Q: What does r2SCAN meta-GGA give for Ta5Fe4P4 in I4/m, tetragonal?
A: The electric field gradient (EFG) Vzz at iron nuclei is 0.62 ×10²¹ V/m², the EFG asymmetry parameter η at the Fe site is 0.87, the electric field gradient (EFG) Vzz at phosphorus nuclei is 1.79 ×10²¹ V/m² and the EFG asymmetry parameter η at the P site is 0.66.